Within RPBE on r²SCAN geometries, one impact of a neutral 25 eV F atom on Si(100)-(2×1), with one Br on each dimer atom (incident along the normal, on a line that passes 0.93 Å from Br 2.1 Å above the top and 0.70 Å from Si at the top, slab at 0 K) (remark: not checked against measurements; a longer run might end differently; one trajectory, not a mean) is found to have a ΔE$_{lasting}$ = E(relaxed slab with F) + E(whatever left it, at rest) − E(untouched slab) − E(free F) of -2.64 eV.